First-principles data

Task: estimate the DFT-PBEsol result for hausmannite (trimanganese tetraoxide).
Answer: largest local spin magnetic moment μ_spin 4.029 Bohr magnetons
In the lab, it shows an ordered moment of 3.25 μB (hausmannite, for Mn, 4.7 K, octahedral B' site).

Q: What does PBE+D3(BJ) give for S1 Se1 Sn1 (Imma, no. 74)?
A: The Debye temperature from elastic wave velocities is 249.8 K.

Task: estimate the DFT-PBEsol result for ordered PbSe0.8Te0.2 (R-3m, no. 166).
Answer: cell volume per atom 29.4 Å³/atom

Q: What does optB86b-vdW give for a sheet of TaW3S8 (Cm) (2 layers)?
A: The work function φ is 5.88 eV.

Task: estimate the DFT-PBEsol result for a Zn-on-Cu substitution in C11b CuZr2 (1 in 9).
Answer: DOS within ~0.4 eV of E_F 0.730 states/eV per atom

Task: estimate the PET-OMAD-S (machine-learned potential) result for a neutral vacancy on the Mo sublattice (site 1 of 2) in ordered NbMoSe2.5Te1.5 (Pm, no. 6) (24-atom cell, from the pure elements) (remark: doubtful: it includes the strain energy of another functional's geometry).
Answer: E_f 3.52 eV

Q: What does PBE+D2 give for YB4 (P4/mbm) (remark: doubtful: it includes the strain energy of another functional's geometry)?
A: The E_f is -0.57 eV/atom.
When it is measured, the formation enthalpy is -261.7 kJ/mol, or -0.5425 eV/atom (UB4 type, 298 K, reaction calorimetry with Pt).

Task: estimate the DFT-PBE result for WC-type tungsten mononitride.
Answer: DOS within ~0.2 eV of E_F 0.520 states/eV per atom and ⟨v_F⟩ 6.974 10⁵ m/s